Calculated properties

Task: estimate the r2SCAN+rVV10//rev-vdW-DF2 result for the reaction Mo(acac)* + O* → Mo(CH3C(O)CHC(CH2)O)* + OH* on Mo(321) (acac: acetylacetonate) (remark: this method puts whole depositions too far uphill).
Answer: ΔE_r (each adsorbed species calculated separately) 0.06 eV

Task: estimate the r2SCAN+rVV10 result for a free-standing (001) slab of polar orthorhombic (Pca21) HfO2 with 8 cation layers (bulk P ∥ c, 2 H2O/face taken up in a 26 Å² cell, P+ and P− faces as cut) (remark: this method missed its lab check; the film left that phase as it relaxed, and what it became depends on the search; rough, as the bare film leaves this phase).
Answer: ΔE per adsorbed H2O with respect to the clean film (negative when adsorption is favored) -1.602 eV

Task: estimate the r2SCAN with half a core hole result for an O atom (neighbours Ga at 1.87 Å (which has 4 O), Zn at 1.89 Å (4 O), Zn at 1.96 Å (4 O); 2.54 Å from the defect) at an O vacancy (charge 0; the missing O was bonded to 1 In and 3 Zn; nearest metals In at 1.6 Å, Zn at 1.8 Å, Zn at 2.2 Å, Zn at 2.6 Å and In at 3.2 Å) in a-InGaZnO4 (remark: such values missed their lab check; a learned potential made the glass).
Answer: O K-edge XAS onset shift vs. the same atom in the defect-free structure 0.07 eV and O K-edge NEXAFS centroid shift referenced to the same atom without the defect 0.11 eV

Task: estimate the transition-state theory on ωB97M-V//r2SCAN+rVV10 result for the reaction OH* + OctSH → C8H17S* + H2O (OctSH = 1-octanethiol) on amorphous SiO2 surface with an OH density of 4.1 nm⁻² (in-plane cell area 2.90 nm², pressure of the gas 10 Pa) (remark: r2SCAN+rVV10 missed its lab check on sticking probabilities; one patch of a glass that a learned potential made; the slab has a lower form).
Answer: activation energy for reaction out of the adsorbed state from the Arrhenius equation at 250 °C 1.85 eV, log10[k(250 °C)/s⁻¹] for the adsorbed precursor state reacting -6.7, lg(k_rev/s⁻¹), T = 250 °C -2.0 and log10 of the probability of reaction per gas-surface collision at 250 °C -16.2

Q: What does RPBE//rev-vdW-DF2 give for the reaction Ru(acac)(CO)* → Ru(acac)* + CO* on Ru(10-15) (acac: acetylacetonate) (remark: this method puts whole depositions too far uphill)?
A: The ΔE_r (each adsorbed species calculated separately) is 0.19 eV.

Q: What does PBEsol + Landauer transport give for Co at the Σ7(321)[-111] symmetric tilt GB in fcc Rh (taking the place of rhodium atoms, 3.7 solute atoms per square nanometre) (remark: the same calculation in r2SCAN missed its lab check on pure metals' clean boundaries; what a magnetic solute adds depends strongly on the functional; may not be converged)?
A: The change in specific resistance relative to the clean grain boundary is -0.029 fΩ m², the resistance-area product is 0.478 fΩ m², the R̄ is 52.3 % and the Landauer conductance per unit cross-sectional area is 1.095 ×10¹⁵ S/m².

Task: estimate the r²SCAN result for the point defect As(O) in cubic SrTiO3 [Pm-3m].
Answer: Bader charge of the As atom in charge state +5 1.51 e, Bader charge of the As atom in charge state +3 0.61 e, Bader charge of the As atom in charge state +1 -0.38 e and Bader charge of the As atom in charge state -1 -1.22 e

Q: What does B3LYP-D4/C-PCM give for the first intermediate in the aqueous cleavage of the P-O bond of PO(OH)2-OPO(OH)2 (a cluster model of phosphosilicate glass) by HF (3 further explicit waters, etchant at 1 mol/L, associative path; at this point: adduct)?
A: The d(P–O) for the bond to the leaving group is 1.871 Å, the new P–F bond length is 1.679 Å and the angle subtended at the central atom by the added group and the leaving group is 170 °.

Q: What does PBEsol + Boltzmann transport give for CaPt5 [P6/mmm] (remark: the same calculation in r2SCAN missed its lab check)?
A: The electron mean free path λ along a at 295 K, from the ρλ product and the phonon-limited resistivity is 7.16 nm, the EMFP at 295 K, ∥ c (ρλ product / phonon-limited resistivity) is 6.82 nm, the a-axis electron mean free path at 295 K (current-weighted average) is 7.97 nm and the electron mean free path along [001], weighted by contribution to the current, at 295 K is 7.52 nm.

Q: What does optB88-vdW//rev-vdW-DF2 give for the dissociation of adsorbed cyclo[C(CH2CH3)(SiI3)CHCHCHCH] into adsorbed EtCp and SiI3 on the Si-terminated (111) surface of NiSi2 (remark: the same calculation in rev-vdW-DF2 missed its lab check)?
A: The forward barrier E_a,fwd, referenced to the adsorbed reactant is 0.79 eV and the E_a,app (from the gas-phase reactant) is -0.45 eV.

Task: estimate the r²SCAN result for the Σ77 (645)[11-2] symmetric tilt grain boundary in diamond-cubic Si (remark: not checked against measurements).
Answer: energy per unit area to cleave the defect-free crystal along the boundary planes 3.29 J m⁻²

Q: What does transition-state theory on rev-vdW-DF2//r2SCAN+rVV10 give for the reaction C6H6N* + H2O → aniline + OH* at a full inhibitor layer of aniline (bound by aniline + OH* → C6H6N* + H2O; 2.3 per nm²) on hydroxylated monoclinic ZrO2(-111) facet bearing 4.5 bridging OH groups per square nanometer (in-plane cell area 1.33 nm², pressure of the gas 10 Pa) (remark: r2SCAN+rVV10 missed its lab check on layers' densities and losses)?
A: The activation energy for reaction out of the adsorbed state from the Arrhenius equation at 250 °C is 0.32 eV, the log10[k(250 °C)/s⁻¹] for the adsorbed precursor state reacting is 9.8, the lg(k_rev/s⁻¹), T = 250 °C is 8.8, the Arrhenius desorption energy E_des of the gaseous product, T = 250 °C is 0.95 eV, the log10(k_des/s⁻¹) of the gaseous product at 250 °C is 9.3 and the log10 of the probability of reaction per gas-surface collision at 250 °C is -0.2.

Task: estimate the r2SCAN+rVV10 result for a full inhibitor layer of butylphosphonic acid (bound by BuPO3H2 → BuPO3H2*) on TiN(111) covered by a complete O layer continuing the N sublattice, with H on one third of the O atoms (1.62 nm² supercell, coverage of 4.9 molecules/nm²) (remark: this method missed its lab check on layers' densities and losses).
Answer: mean reaction energy, ΔE_rxn, per molecule -1.81 eV and reaction energy of putting back the most weakly held molecule -1.62 eV

Task: estimate the LDA result for Mg/Hf co-substituted wurtzite AlN with cation-site fractions of 8.33% Mg and 8.33% Hf (film orientation (0001), 0% biaxial strain, Al40Mg4Hf4N48 simulation cell, one quasi-random structure) (remark: not checked against measurements).
Answer: open-circuit LA velocity along c, v_L^D 8.97 km/s

Q: What does scalar-relativistic Hartree-Fock give for an isolated neutral Kr–Ta atom pair (lowest electronic state found, unrestricted calculation) (remark: unlike r2SCAN's)?
A: The 2M_S at R = 1.3 Å is 3, the 2M_S at R = 1.6 Å is 5, the 2M_S at R = 1.8 Å is 5, the 2M_S at R = 2 Å is 5, the 2M_S at R = 2.6 Å is 5 and the 2M_S at R = 2.8 Å is 5.

Q: What does HSE06 on r2SCAN geometries give for an O atom (bonded to 1 In and 3 Zn; 3.94 Å from the defect) at an O vacancy (charge 0; the missing O was bonded to 1 In and 3 Zn; nearest metals Zn at 1.7 Å, Zn at 1.9 Å, In at 2.2 Å, Zn at 2.4 Å and Zn at 3.1 Å) in amorphous In-Zn mixed oxide with a molar In-to-Zn ratio of 1:3 (remark: such values missed their lab check; a learned potential made the glass; it may ionize in a larger cell)?
A: The NQCC C_Q for ¹⁷O is 1.55 MHz.